Compound & Space group & Method & Result & expt. \\
\hline
brucite magnesium hydroxide & - & r²SCAN+rVV10 & mass per unit volume 2.47 g cm⁻³; signed distance to the hull of all other phases (positive above) -21 meV atom⁻¹; cohesion energy 4.35 eV/atom & density = 2.4 g/cm³ (293 K), cohesive energy = 2005.9 kJ/mol (enthalpy of atomisation at 298 K) \\
Mo2ZrScC4 & P-3m1 & PBEsol & mass per unit volume 7.09 g cm⁻³; signed distance to the hull of all other phases (positive above) -12 meV atom⁻¹; electronic density of states at the Fermi level N(EF) 0.41 per eV per atom & - \\
PbPtZr6 & Pm-3 & r2SCAN & mass per unit volume 9.21 g cm⁻³; signed distance to the hull of all other phases (positive above) 25 meV atom⁻¹; cohesion energy 5.75 eV/atom; electronic density of states at the Fermi level N(EF) 1.04 per eV per atom & - \\
MnGeO4 & Pmc21 & r²SCAN+U & mass per unit volume 5.25 g cm⁻³ & - \\